DFT results

Compound & Case & Functional & Remark & log10 of the ratio of the uptake rate on W(110) to that on HfO$_2$ at 250 °C \\
\hline
clean tungsten (110) versus OH-terminated amorphous HfO$_2$ (6.7 OH/nm²) & initial uptake of MoO2Cl2 after the inhibitor acetylacetone (enol) (100 Pa; a layer with a one-molecule gap in each cell wherever it stays), precursor at 10 Pa & transition-state theory on rev-vdW-DF2//r2SCAN+rVV10 (no better than guessing on published processes) & this method missed its lab check on sticking probabilities; first steps on ideal surfaces, not a film's selectivity; one patch of a glass that a learned potential made; this approach missed its lab check on selectivity; uptake on HfO2 is rough; uptake on W(110) may be too high & 0.9 \\